- Sr2RuRhSi2 (P-4m2, tetragonal): PET-MAD-S 1.6 (machine-learned potential) compression modulus 52 GPa
- K2ThSnS4 (P2/m, monoclinic): PET-MAD-S 1.6 (machine-learned potential) VRH shear modulus G 25.58 GPa, isotropic Young's modulus in the Voigt–Reuss–Hill (VRH) scheme 62.68 GPa, Poisson's ratio νH in the Hill approximation 0.225, longitudinal wave velocity of the polycrystalline aggregate 4.181 km/s, polycrystalline transverse sound velocity 2.490 km/s, Debye temperature from elastic wave velocities 270.2 K
- V6PtCd (Pm-3, cubic): r2SCAN+D3(BJ) formation energy -0.10 eV/atom
- InGa4Sb3P2 (Imm2): HSE average electron effective mass 0.06 m_0
- Y2S2Te (Immm, orthorhombic): GLLB-SC calculated VBM–CBM gap 3.44 eV
- ordered Na2ZrSe1.5S1.5 (Cm, monoclinic): vdW-DF2 volume per atom 25.1 Å³ per atom
- KLi2Sb (R3m): r²SCAN average electron effective mass 0.24 m_0
- Hg3PbS4 (P-43m, cubic): r²SCAN average electron effective mass 0.48 m_0
- VZn5 (Cmmm, orthorhombic): PET-OMat-S (machine-learned potential) (remark: without LO-TO splitting) top zone-centre optical mode 246 cm⁻¹
- Y2SbTe (P4/mmm, tetragonal), lattice fixed to that of In2SbTe: GGA-PBEsol softest optical mode frequency at q = 0 (negative if unstable) 54.70 cm⁻¹, phonon-limited basal-plane resistivity at room temperature 23.64 uOhm cm, c-axis ρe-ph at room temperature 19.84 uOhm cm, λ 0.305, mean free path of electrons at room temperature 8.902 nm
- ScHfCu4 (P4/mmm, tetragonal): HSE density of electronic states g(E) within roughly 0.2 eV on either side of the Fermi level 0.357 states/eV per atom
- Zr4InO2S (P-6m2): r2SCAN+D3(BJ)-ATM volume per atom 15.8 Å³ per atom
- Cs2LiAlCl6 (Fm-3m), +2.25% biaxial strain in the (111) plane: r²SCAN strain energy Es 4.323 meV/atom, average in-plane stress (tensile positive) 1.133 GPa
- VP2 (C2/m, monoclinic): r²SCAN density of electronic states g(E) within roughly 0.2 eV on either side of the Fermi level 0.132 states/eV per atom
- LiSePS (Pm, monoclinic): PET-OMAD-S (machine-learned potential) compression modulus 34 GPa
- NbPt3 (P4/mmm): HSE formation energy -0.52 eV/atom
- RbKHgSe (I-4m2): r²SCAN frequency of the highest optical mode at Γ in the computed cell 113.7 cm⁻¹
- ordered AlTeBr0.25Cl0.25I0.5 (P1, triclinic): r2SCAN+D3(BJ) hole effective mass mh* harmonically averaged over directions 0.665 m_0, VRH shear modulus G 5.81 GPa, isotropic Young's modulus in the Voigt–Reuss–Hill (VRH) scheme 14.90 GPa, frequency of the highest optical mode at Γ in the computed cell 516.5 cm⁻¹, excess enthalpy over a mechanical mixture of Cm Al2Te2ClI and Cm Al2Te2BrI 0.348 meV/atom, Poisson's ratio νH in the Hill approximation 0.282
- MnNi3S4 (P-43m, cubic): PET-OMat-S (machine-learned potential) volume per atom 17.2 Å³ per atom
- K2CuIrH6 (P-3m1): GGA-PBEsol softest optical mode frequency at q = 0 (negative if unstable) -37.98 cm⁻¹
- NaPS2 (C2/c, monoclinic): GGA-PBEsol theoretical density 2.331 g/cm3, mean distance to the closest neighbouring atom 2.304 Å, lattice constant a 7.681 Å, unit-cell edge length b 8.244 Å, c 6.179 Å, lattice angle β of the conventional cell 120.7 degrees
- NbMo (Imma, orthorhombic): HSE formation energy -0.14 eV/atom
- AuInO2 (R-3m): LDA+U density of electronic states g(E) within roughly 0.2 eV on either side of the Fermi level 0.133 states/eV per atom
- K3In2I5 (C2/m), on the lattice of Tl3In2I5: HSEsol calculated VBM–CBM gap 3.02 eV